tetragonal CsO₂ in I4/mmm, No. 139 was studied in r2SCAN+D3, where its formation energy equals -1.0 eV per atom. As measured, it has a formation enthalpy of -289.5 kJ/mol (single crystal, 298 K).

cubic CdS in F4̄3m, No. 216 was studied in revPBE+D3, where its a equals 5.835 Å. In experiments on CdS (F-43m), a = 5.82 Å (zincblende, synthetic).